First-principles data

MoTe3O12 in P21 was studied in HSE06, where its calculated VBM–CBM gap equals 3.2 eV.

the barium bismuth rhodium oxide Ba2BiRhO5 in Cmcm was studied in r2SCAN+rVV10, where its calculated VBM–CBM gap equals 0.2 eV.

An isolated Cu impurity in intermetallic RhIr2 in Immm was studied in r2SCAN, where its copper heat of solution equals 0.37 eV, its heat of solution of copper at its solubility limit equals 0.37 eV, its volume change per Cu solute atom equals -1.8 Å³ and its solution enthalpy difference (at saturation minus from the element) equals 0.00 eV.

the calcium copper oxide CaCu3O4 in Pm-3n was studied in HSE06, where its calculated E_g^dir equals 2.77 eV, its ρ equals 5.69 g/cm³ and its E_compound − E_competing phases equals 7 meV/atom.

Within r2SCAN+rVV10, SiSF2 in Amm2 is found to have a self-trapped hole (STH) binding energy of 0.47 eV and a depth of the hole polaron level of 1.34 eV.

Within r2SCAN, cupromolybdite (Mo2Cu3O9) is found to have a B_0 of 56 GPa.

the rubidium manganese arsenide RbMnAs in P4/nmm was studied in HSE06, where its calculated E_g^dir equals 1.71 eV.

MgIn2SiAs4 in I-42m was studied in r2SCAN, where its modulus of rigidity equals 31 GPa and its Young's modulus equals 79 GPa.

Within r2SCAN, HfP2S6 in R3 is found to have a V/N of 25 Å³/atom.

pyrite-type rhodium ditelluride was studied in r2SCAN, where its modulus of rigidity equals 55 GPa and its Young's modulus equals 140 GPa.

the cesium silver zirconium sulfide CsAgZrS3 in P21/m was studied in r2SCAN+rVV10, where its modulus of rigidity equals 21 GPa and its Young's modulus equals 54 GPa.

the copper platinum selenide CuPt2Se6 in P-31m was studied in r2SCAN+D4, where its formation energy from the elements equals -0.3 eV per atom.

Ti3Pr2O8Cl2 in Pbcn was studied in r2SCAN, where its formation energy from the elements equals -3.4 eV per atom.

Within r2SCAN, the (110) surface of antiperovskite Fe3InN in Pm-3m is found to have a workfunction of 4.2 eV.

Within r2SCAN+rVV10, the scandium bismuth arsenide Sc4BiAs3 in Pm-3m is found to have a modulus of rigidity of 54 GPa and a Young's modulus of 134 GPa.

Within PBEsol, a neutral N vacancy defect in sodium calcium cobalt nitride Na5Ca7Co4N12 in Pm is found to have a ΔM_tot per vacancy of -0.45 μ_B.

ordered AlGe0.75Si0.25SbO6 (100) in Pmm2 was studied in r2SCAN+rVV10, where its semilocal ionization energy equals 8.33 eV and its electron affinity (semilocal DFT) equals 5.36 eV.

Within r2SCAN+rVV10, the (102) surface of LaCdAsSe in Pmmn is found to have a surface energy of 0.7 J/m².

Within HSE06, the francium scandium oxide FrScO2 in P4/nmm is found to have a calculated VBM–CBM gap of 4.4 eV.

Within HSE06, Na8Mg9Al6SiP16 in P1 is found to have a calculated VBM–CBM gap of 2.4 eV.

Within r2SCAN+rVV10, TlSbTe2 in R-3m is found to have a modulus of rigidity of 22 GPa and a Young's modulus of 54 GPa.

A H interstitial defect in chalcopyrite zinc silicon arsenide was studied in r2SCAN, against HSE06's band edges, where its donor level below the CBM equals 0.95 eV, its acceptor ionization energy equals 0.81 eV, its distance of the deepest charge transition level from the closer band edge equals 0.81 eV and its formation energy of interstitial H⁺ with the Fermi level at the valence band maximum equals 1.17 eV.

Within r2SCANh, the calcium gold titanium oxide Ca16AuTi15O48 in P1 is found to have a calculated VBM–CBM gap of 1.6 eV.

the gadolinium hafnium niobium oxide GdHf6NbO16 in P1 was studied in r2SCAN (remark: the magnetic order is undecided), where its maximum local magnetic moment equals 6.84 μ_B, its magnetic polarization J equals 0.29 T and its lowest energy among non-FM spin configurations, referenced to FM equals 0.0 meV per magnetic atom.

TaAl2SbO8 in Imm2 was studied in r2SCAN+rVV10, where its conduction-band density of states effective mass equals 0.97 m_0, its hole DOS mass equals 1.63 m_0, its smallest vertical gap to the next band up among states near the conduction band edge equals 0.97 eV, its electron effective mass in the lightest direction equals 0.58 m_0, its electron effective mass in the heaviest direction equals 3.46 m_0 and its energy separation between the CBM and the opposite-spin conduction band edge equals 0.00 eV.

intermetallic MgPt4Sn7 in P-43m was studied in r2SCAN, where its modulus of rigidity equals 36 GPa and its Young's modulus equals 96 GPa.

Within r2SCANh, Al8BiAg15B8Se32 in P-4 is found to have a formation energy from the elements of -0.4 eV per atom.

Within r2SCAN+U, La4GeV3O16 in C222 (remark: the magnetic order is undecided) is found to have a net spin moment of 0.0 μB per atom.

Within r2SCAN, TaCu7LaBa16Te7O48 in Cmmm is found to have a formation energy from the elements of -2.2 eV per atom.

Within PBEsol, Al4GeP3 in P-4m2 is found to have a B_0 of 77 GPa.

Within r2SCAN, intermetallic CoNi in P-6m2 is found to have a ρ of 9.22 g/cm³, an E_compound − E_competing phases of 31 meV/atom, a cohesive energy of the solid of 4.68 eV per atom and a density of states at the Fermi energy of 0.92 per eV per atom.

Within r2SCAN, TcNb7ScCuO21 (01-1) in P1 is found to have a surface energy of 1.0 J/m².